Calculations on a Zn(Al) center in Cr3Si-type triniobium aluminide (dopant: Zn, 12.5%) with DFT-PBEsol yield a cell parameter a of 5.135 Å, an average nearest-neighbor distance at the 12-coordinate dopant site of 2.876 Å and a relative variation of the volume per atom of -0.221 %.

Calculations on WCrO6 (No. 25) with DFT-PBEsol (remark: doubtful) yield a cell parameter a of 3.651 Å, a b-axis lattice constant of 7.195 Å, a lattice parameter c of 4.055 Å, a crystal density of 5.173 g cm⁻³, a mean NN distance of 1.739 Å and an average distance from Cr to its 5 nearest neighbors of 1.763 Å.

With DFT-PBEsol, we obtain for ReFe3 (No. 194) a cell parameter a of 5.028 Å, a lattice parameter c of 4.007 Å, a crystal density of 13.39 g cm⁻³, a mean NN distance of 2.461 Å and a minimum nearest-neighbour distance of 2.450 Å.

Calculations on In5PSb4 (No. 160) with DFT-r2SCAN yield a cell parameter a of 4.546 Å and a lattice parameter c of 55.74 Å.

With DFT-r2SCAN, we obtain for an Al(Si) center (next to 4 Si) in SnSi5 (No. 44) (dopant: Al, 10%) a cell parameter a of 3.994 Å, a b-axis lattice constant of 11.97 Å, a lattice parameter c of 5.703 Å, an average nearest-neighbor distance at the 4-coordinate dopant site of 2.449 Å and a relative variation of the volume per atom of 2.373 %.

Calculations on RuAl2B6 (R-3m) with DFT-PBE yield a cell parameter a of 5.211 Å and a lattice parameter c of 9.882 Å.

With DFT-r2SCAN, we obtain for Ti2GeSi3 (P2) a cell parameter a of 4.837 Å, a b-axis lattice constant of 8.330 Å and a lattice parameter c of 4.927 Å.

With DFT-PBE, we obtain for MgSbF5 (No. 14) a cell parameter a of 5.642 Å, a b-axis lattice constant of 10.16 Å, a lattice parameter c of 8.122 Å and a lattice angle β of the conventional cell of 119.8 degrees.

With DFT (LDA), we obtain for a Mo(Nb) center (site 2 of 2) in LaYNb2O8 (No. 5) (site fraction 1/4) a cell parameter a of 7.031 Å, a b-axis lattice constant of 11.01 Å, a lattice parameter c of 5.057 Å, an average nearest-neighbor distance at the 4-coordinate dopant site of 1.859 Å and a relative variation of the volume per atom of -0.232 %.

Calculations on NbWO4 (No. 65) with DFT-PBE yield a cell parameter a of 7.041 Å, a b-axis lattice constant of 7.099 Å, a lattice parameter c of 2.797 Å, a crystal density of 8.092 g cm⁻³, a mean NN distance of 2.009 Å and a minimum nearest-neighbour distance of 1.970 Å.

Calculations on cubic SrTiO3 (Pm-3m) with DFT-PBE yield a cell parameter a of 3.941 Å, a crystal density of 4.977 g cm⁻³, a mean NN distance of 2.134 Å and an average distance from Ti to its 6 nearest neighbors of 1.971 Å. In experiments on SrTiO3 (Pm-3m), a = 3.905 Å (perovskite, 298 K) and the density is 5.14 g/cm³ (cubic perovskite).

Calculations on LiCaMg2 (No. 123) with DFT-PBE yield a cell parameter a of 3.614 Å and a lattice parameter c of 7.909 Å.